We ran HSE on a pair made of Sc at the Si position and a C vacancy defect (Sc(Si)–v(C)) in 4H-carborundum (4H polytype, charge -2, spin 1/2, on the hexagonal site of C and the quasi-cubic site of Si, about Cs symmetry, nucleus: C with 4 Si at 1.85 to 1.90 Å, 3.58 Å from the atom with the most spin, mean of 2 alike) and found that its principal ¹³C hyperfine value (smallest in size) is 6.94 MHz, its principal ¹³C hyperfine value (middle in size) is 7.37 MHz, its principal ¹³C hyperfine value (largest in size) is 12.8 MHz and its core-polarization part of the isotropic ¹³C hyperfine coupling is -1.37 MHz.

We ran HSE on substitutional vanadium in diamond (carbon) (charge -1, spin 1, about Td symmetry, nucleus: C with 4 C at 1.54 to 1.56 Å, 2.95 Å from the atom with the most spin, mean of 12 alike) and found that its principal ¹³C hyperfine value (smallest in size) is -0.69 MHz, its principal ¹³C hyperfine value (middle in size) is -0.82 MHz, its principal ¹³C hyperfine value (largest in size) is 1.47 MHz and its core-polarization part of the isotropic ¹³C hyperfine coupling is 0.15 MHz.